Calculated properties

crystal; symmetry; system; functional; remark; result
m-hafnium(IV) oxide; -; Si-Si pair (Si_Hf–Si_Hf), charge -1, spin 1/2, about C1 symmetry, nucleus: Hf with 7 O at 2.04 to 2.23 Å, 3.46 Å from the atom with the most spin; r2SCAN on HSE06 geometries; this charge is never the stable one; spin density integrated over the atom's Voronoi cell 0.008 electrons
4H-carborundum; P63mc; Sc-C pair (Sc_Si–C_i), 4H polytype, charge -2, spin 1/2, on the quasi-cubic site of Si, about Cs symmetry, nucleus: C with 4 Si at 1.85 to 1.90 Å, 2.89 Å from the atom with the most spin, mean of 2 alike; r2SCAN on HSE06 geometries; -; spin density integrated over the atom's Voronoi cell 0.011 electrons
hafnium zirconate; Pc; Al-W pair (Al_Zr–W_Hf), polar orthorhombic phase, Hf and Zr in alternate (001) planes, charge -2, spin 3/2, about C1 symmetry, nucleus: Hf with 7 O at 2.05 to 2.23 Å, 3.44 Å from the atom with the most spin; HSE06; -; "spin density integrated over the atom's Voronoi cell 0.007 electrons; d-projected spin magnetization within the atom's PAW sphere 0.006 electrons"